Calculated properties

Fe4MnTa (P-6m2, No. 187) | GGA-PBEsol | ΔE_f -0.08 eV/atom
ordered W0.25Mo0.75S2 (Pmm2, No. 25) | GFN1-xTB (tight binding) (remark: doubtful: it relaxed to a cell whose proportions differ from the given one's by over 8%) | reciprocal of the direction-averaged inverse hole effective mass 0.943 m₀